Simulation summary

compound  symmetry  theory  result
Cd2TlRb3F9  No. 164  r²SCAN  nearest neighbours (Cd–F) 2.20 Å; nearest neighbours (Tl–F) 2.33 Å; nearest neighbours (Rb–F) 3.17 Å
TaHgRbBr6  No. 163  r2SCAN+rVV10  nearest neighbours (Ta–Br) 2.52 Å; nearest neighbours (Hg–Br) 3.47 Å; nearest neighbours (Rb–Br) 3.53 Å
Os2GdGeSi  No. 107  r²SCAN  nearest neighbours (Os–Si) 2.37 Å; nearest neighbours (Os–Ge) 2.46 Å; nearest neighbours (Gd–Os) 3.21 Å
Zn4AsNBr2  No. 82  r²SCAN  nearest neighbours (Zn–N) 1.92 Å; nearest neighbours (Zn–As) 2.34 Å; nearest neighbours (Zn–Br) 2.73 Å
CsNa2Ca2F7  I4/mmm  r²SCAN  nearest neighbours (Ca–F) 2.23 Å; nearest neighbours (Na–F) 2.28 Å; nearest neighbours (Cs–F) 3.19 Å
ordered Cs0.5K0.5BiO2  No. 5  r²SCAN  nearest neighbours (Bi–O) 2.08 Å; nearest neighbours (K–O) 2.81 Å; nearest neighbours (Cs–O) 2.90 Å
Ti2O3  C2/m  r2SCAN+U  nearest neighbours (Ti–O) 1.99 Å
C12H14N2O2S2  No. 2  r2SCAN+rVV10  nearest neighbours (H–N) 1.02 Å; nearest neighbours (C–H) 1.08 Å; nearest neighbours (C–O) 1.23 Å; nearest neighbours (C–N) 1.33 Å; nearest neighbours (C–C) 1.36 Å; nearest neighbours (C–S) 1.68 Å
InAu3Sr4  No. 25  r²SCAN  nearest neighbours (Au–In) 2.94 Å; nearest neighbours (Au–Au) 2.99 Å; nearest neighbours (Sr–Au) 3.25 Å
In3Ag2Y3  No. 189  r²SCAN  nearest neighbours (Ag–In) 3.01 Å; nearest neighbours (Y–Ag) 3.03 Å
RuFeP2  No. 26  r²SCAN  nearest neighbours (Fe–P) 2.22 Å; nearest neighbours (Ru–P) 2.29 Å
TiMgBi2O6  No. 1  r²SCAN  nearest neighbours (Ti–O) 1.78 Å; nearest neighbours (Mg–O) 1.95 Å; nearest neighbours (Bi–O) 2.17 Å